| Crystal | Space group | Case | Theory | Remark | Isotropic ⁶⁹Ga hyperfine coupling a [MHz] | Axial ⁶⁹Ga hyperfine coupling b (A∥ = a + 2b) [MHz] |
|---|---|---|---|---|---|---|
| wurtzite GaN | P63mc | B on Ga's site next to F on N's site, charge +1, spin 1/2, about C1 symmetry, nucleus: Ga with 4 N at 1.93 to 1.96 Å, 3.15 Å from the atom with the most spin | HSE06 | this charge is never the stable one; the isotropic part lacks core polarization | 87.6 | 3.57 |